Calculated properties

Task: estimate the mBEEF result for a neutral B vacancy defect ($\mathrm{Vac_{B}}$) (site 1 of 2) in ordered In$_{0.5}$Al$_{1.5}$BP$_3$ [P3m1] (36-atom cell) (remark: doubtful: the moment doesn't fit the electron count, so bands are partly filled on this k-mesh).
Answer: total spin moment m$_s$ of the cell 1.375 μ_B and maximum local spin moment 0.203 μ_B

Q: What does r²SCAN give for an Al-for-C substitution ($\mathrm{Al_{C}}$) in FeMgCs$_2$C$_6$N$_6$ [Fm$\bar{3}$m] (1 in 12)?
A: The total spin moment m$_s$ of the cell is 1 μ_B and the maximum local spin moment is 0.597 μ_B.

Q: What does r2SCAN+D3(BJ) give for a Ti-for-Ta substitution ($\mathrm{Ti_{Ta}}$) in trirutile VTa$_2$O$_6$ (1 in 8) (remark: not the ground state)?
A: The total spin moment m$_s$ of the cell is 11 μ_B and the maximum local spin moment is 2.049 μ_B.

Task: estimate the optB88-vdW result for substitutional Nb ($\mathrm{Nb_{Ni}}$) in nickel (Ni) (1 in 27) (remark: doubtful).
Answer: total spin moment m$_s$ of the cell 11.9 μ_B

Task: estimate the r2SCAN+D3(BJ) result for Te substituting for I (site 1 of 2) in NbBr2I2 [Immm] (1 in 16).
Answer: total spin moment m$_s$ of the cell 1 μ_B and maximum local spin moment 0.387 μ_B

Task: estimate the SOGGA result for a neutral O interstitial in LiMnO2 [Fddd] (32-atom cell).
Answer: total spin moment m$_s$ of the cell 0.001 μ_B and maximum local spin moment 3.442 μ_B

Q: What does vdW-DF-cx give for a Zr-for-Ti substitution ($\mathrm{Zr_{Ti}}$) in VTiO$_3$ [R$\bar{3}$] (1 in 8)?
A: The total spin moment m$_s$ of the cell is 0.000 μ_B and the maximum local spin moment is 2.018 μ_B.

Q: What does LDA give for a neutral Na vacancy (site 1 of 2) in Na2CaSnBr6 [R3] (30-atom cell)?
A: The total spin moment m$_s$ of the cell is 0.967 μ_B and the maximum local spin moment is 0.226 μ_B.

Task: estimate the GGA-PBEsol result for Cd substituting for Nb in LiNbO2 [P63/mmc] (1 in 8) (remark: doubtful).
Answer: total spin moment m$_s$ of the cell 0.250 μ_B and maximum local spin moment 0.035 μ_B

Q: What does r2SCAN+rVV10 give for a Cd-for-Ga substitution ($\mathrm{Cd_{Ga}}$) in a sheet of GaHgTeI (1 in 9)?
A: The total spin moment m$_s$ of the cell is 1 μ_B and the maximum local spin moment is 0.151 μ_B.

Q: What does r²SCAN give for an In-for-Si substitution ($\mathrm{In_{Si}}$) in monoclinic distrontium silicate (1 in 4)?
A: The total spin moment m$_s$ of the cell is 1 μ_B and the maximum local spin moment is 0.462 μ_B.

Task: estimate the LDA result for an As-for-O substitution ($\mathrm{As_{O}}$) (site 2 of 3) in Y$_4$S$_3$O$_4$ [Amm2] (1 in 12) (remark: doubtful).
Answer: total spin moment m$_s$ of the cell 0.111 μ_B and maximum local spin moment 0.075 μ_B

Task: estimate the r²SCAN result for a P-for-Se substitution ($\mathrm{P_{Se}}$) (site 2 of 3) in GaMnLa$_3$Se$_7$ [P6$_3$] (1 in 28) (remark: not the ground state).
Answer: total spin moment m$_s$ of the cell 19 μ_B and maximum local spin moment 4.438 μ_B

Task: estimate the HSE result for a Si-for-P substitution ($\mathrm{Si_{P}}$) in MnZn$_2$PN$_4$ [Fmm2] (1 in 4) (remark: doubtful).
Answer: total spin moment m$_s$ of the cell 0.000 μ_B and maximum local spin moment 3.792 μ_B

Task: estimate the LDA result for an Al-for-Mn substitution ($\mathrm{Al_{Mn}}$) in Mn$_2$Ca$_3$O$_7$ [Cmc2$_1$] (12.5% Al) (remark: not the ground state).
Answer: total spin moment m$_s$ of the cell 20 μ_B and maximum local spin moment 2.523 μ_B

Q: What does GGA-PBEsol give for a neutral Ni-on-Bi antisite defect ($\mathrm{Ni_{Bi}}$) in BiNiY [I$\bar{4}$m2] (under +2% of biaxial strain in the (001) plane, 24-atom cell) (remark: doubtful: the moment doesn't fit the electron count, so bands are partly filled on this k-mesh)?
A: The total spin moment m$_s$ of the cell is 0.834 μ_B and the maximum local spin moment is 0.429 μ_B.